DFT results

| Compound | Case | Theory | Remark | Lowest resonant phonon-scattering frequency (sharp or broad, from the scattering phase shifts) [THz] |
|---|---|---|---|---|
| 4H-silicon carbide | substitutional Sb on the Si site (Sb_Si), 4H polytype, +1 charge state at the silicon h site | r²SCAN + T-matrix | not checked against measurements; the defect's scattering is probably a little low; a charged defect's resonance can depend on the cell's size | 5.0 |